linear response in PBEsol predicts that sudburyite (palladium antimonide) has an electron-phonon coupling constant of 0.51. linear response in PBEsol predicts that Pd2AgH2 in P-3m1 has an electron-phonon coupling constant of 0.35. linear response in PBEsol gives LaTh$_{2}$ in P4/nmm an electron-phonon coupling constant of 0.70. linear response in PBEsol gives LaMg$_{2}$Ni in Cmcm an electron-phonon coupling constant of 0.40. linear response in PBEsol gives Hf$_{3}$Zr$_{3}$ReBi$_{2}$ in P-62m an electron-phonon coupling constant of 1.82. linear response in PBEsol predicts that LaDyAl$_{4}$ in F-43m has an electron-phonon coupling constant of 0.96. linear response in PBEsol predicts that Sc$_{3}$AlO in Pm-3m has an electron-phonon coupling constant of 0.33. linear response in PBEsol gives LiAl$_{3}$ in P6$_{3}$/mmc an electron-phonon coupling constant of 0.47.